DFT results

crystal & symmetry & system & method & remark & result \\
\hline
YRh5SnP2 & P4/mmm & neutral Rh-on-Sn antisite, 36-atom cell, from the pure elements & r2SCAN+rVV10 & doubtful: it includes the strain energy of another functional's geometry & energy of formation 3.01 eV \\
Sc2ZrAl5 & I4/mmm & - & PBEsol & - & DOS within ~0.2 eV of E_F 0.541 states/eV per atom; Hill-averaged shear modulus G_H 73.83 GPa; E_Hill 175.6 GPa; elastic tensor component C11 175.3 GPa; elastic tensor component C12 50.43 GPa; elastic tensor component C13 51.96 GPa \\